[DFT (r2SCAN)] Cr3Ir (space group Pm-3n), (110) surface, ending in Cr over Ir: electron work function = 4.1 eV